Computed values

* triclinic C₇H₈CuIN₂O (P1̄, no. 2): r2SCAN+rVV10 EFG tensor eigenvalue Vzz for Cu -6.05 ×10²¹ V/m², electric field gradient asymmetry η at the copper nucleus 0.14, magnitude of CQ(Cu) 32.2 MHz, maximum copper nuclear quadrupole resonance (NQR) frequency 16.1 MHz, EFG tensor eigenvalue Vzz for O 20.6 ×10²¹ V/m², electric field gradient asymmetry η at the oxygen nucleus 0.74